SnSi2 [P6/mmm]
functional: MACE-MPA-0 (machine-learned potential)
energy relative to the C2/m phase: 296.7 meV/atom

epsilon-TiO
functional: MACE-MPA-0 (machine-learned potential)
energy relative to the C2/m phase: 60.33 meV/atom

anatase TiO<sub>2</sub> [I4<sub>1</sub>/amd]
functional: Buckingham (force field)
energy relative to the C2/m phase: -53.23 meV/atom

hexagonal BiI [P6<sub>3</sub>/mmc]
functional: r²SCAN+D3(BJ)
remark: doubtful: it includes the strain energy of another functional's geometry
energy relative to the C2/m phase: 850.2 meV/atom

rhombohedral Al<sub>2</sub>O<sub>3</sub> [R3m]
functional: GGA-PBE
remark: doubtful: it includes the strain energy of another functional's geometry
energy relative to the C2/m phase: 81.51 meV/atom

hexagonal LuInO<sub>3</sub> [P6<sub>3</sub>/mmc]
functional: AM05
remark: doubtful: it includes the strain energy of another functional's geometry
energy relative to the C2/m phase: -21.53 meV/atom

cubic ordered Mg<sub>0.75</sub>Zn<sub>0.25</sub>O [Pm-3m]
functional: revPBE+D3
remark: doubtful: it includes the strain energy of another functional's geometry
energy relative to the C2/m phase: 1.22 meV/atom

rhombohedral Ba<sub>2</sub>BiTaO<sub>6</sub> [R-3]
functional: MACE-MPA-0+D3(BJ) (machine-learned potential)
energy relative to the C2/m phase: 0.31 meV/atom

tetragonal NaBiTi<sub>2</sub>O<sub>6</sub> [P4mm]
functional: LAK
remark: doubtful: it includes the strain energy of another functional's geometry
energy relative to the C2/m phase: -51.33 meV/atom

orthorhombic AlTaO<sub>4</sub> [Cmmm]
functional: r²SCAN
remark: doubtful: it includes the strain energy of another functional's geometry
energy relative to the C2/m phase: 48.82 meV/atom

tetragonal NbO<sub>2</sub> [I4<sub>1</sub>/a]
functional: GGA-PBE
remark: doubtful: it includes the strain energy of another functional's geometry
energy relative to the C2/m phase: -20.07 meV/atom

hexagonal TaAl [P-6m2]
functional: PET-OMAD-S (machine-learned potential)
energy relative to the C2/m phase: -40.18 meV/atom